Calculated properties

Na2TaSbO6 (Fm-3m)
functional: PBE
formation energy: -2.1 eV/atom

CrReO4 (C2/m)
functional: r2SCAN+U
formation energy: -2.1 eV/atom

aluminum orthophosphate (AlPO4) (P2/c, no. 13)
functional: r2SCAN
formation energy: -2.6 eV/atom
lab value: AlPO4 (phase not stated): formation enthalpy = -1733 kJ/mol (298 K)

LuCuSi (P-6m2)
functional: r2SCAN
formation energy: -0.7 eV/atom

Li2Co3O6 (C2/m, no. 12)
functional: r2SCAN
formation energy: -1.6 eV/atom

barium nickel vanadate (BaNi2V2O8) (R-3, no. 148)
functional: r2SCAN
formation energy: -2.4 eV/atom

WAsOF7 (P2_1/m, no. 11)
functional: r2SCAN+D4
formation energy: -2.6 eV/atom

Sr3MgSiP4 (C2, no. 5)
functional: r2SCAN
formation energy: -1.1 eV/atom

Cs3Th2Cl9 (P6_3/mmc, no. 194)
functional: r2SCAN+rVV10
formation energy: -2.4 eV/atom

Co2PtCl6 (P-3m1, no. 164)
functional: r2SCAN+U
formation energy: -0.8 eV/atom

(PF3)(NH3) (Cm, no. 8)
functional: r2SCAN+D4
formation energy: -1.4 eV/atom

LaMoO4 (P-1, no. 2)
functional: r2SCAN
formation energy: -2.9 eV/atom

Li5AsSe4 (P2_1/m, no. 11)
functional: r2SCAN
formation energy: -1.1 eV/atom

anti-Ruddlesden–Popper Ca4As2O (I4/mmm), no spin
functional: r2SCAN
formation energy: -2.0 eV/atom

NaScW2O8 (P2, no. 3)
functional: r2SCAN
formation energy: -2.7 eV/atom

molybdenum trichloride (MoCl3) (P6_3/mcm, no. 193)
functional: r2SCAN+U+rVV10
formation energy: -1.3 eV/atom
lab value: MoCl3 (phase not stated): formation enthalpy = -92.5 kcal/mol, or -1 eV/atom (298 K)

MgFe2As2 (P21/m)
functional: r2SCAN
formation energy: -0.3 eV/atom

La3TiSb5 (P6_3/mcm, no. 193)
functional: r2SCAN+rVV10
formation energy: -1.2 eV/atom

Ti5CuP2 (Cmcm)
functional: r2SCAN
formation energy: -0.8 eV/atom

K2SrTe2 (P-3m1)
functional: r2SCAN+rVV10
formation energy: -1.5 eV/atom

bismuth chromite (BiCrO3) (C2, no. 5)
functional: PBE+U
formation energy: -1.7 eV/atom

ZrCo2Si2 (I4/mmm, no. 139)
functional: r2SCAN
formation energy: -0.7 eV/atom

Zr2WRe3 (P63/mmc)
functional: PBE
formation energy: -0.3 eV/atom

HfRu11 (P-62m, no. 189)
functional: r2SCAN
formation energy: 0.0 eV/atom

NaSnC3 (P-3m1, no. 164)
functional: r2SCAN+rVV10
formation energy: -0.1 eV/atom

NaTl2LuF6 (Fm-3m)
functional: r2SCAN
formation energy: -3.1 eV/atom

CsCuS (P6_3/mmc, no. 194)
functional: r2SCAN+rVV10
formation energy: -0.8 eV/atom

NiCo2ReO6 (R3, no. 146)
functional: r2SCAN+U
formation energy: -1.4 eV/atom

Na11Zn4As3 (P-6m2, no. 187)
functional: PBE
formation energy: -0.3 eV/atom

MnFeO3 (Cc, no. 9)
functional: r2SCAN+U
formation energy: -1.8 eV/atom

LiCaBO3 (P63/m)
functional: r2SCAN
formation energy: -2.8 eV/atom

Zr2Al3C4 (P-6m2, no. 187)
functional: r2SCAN
formation energy: -0.5 eV/atom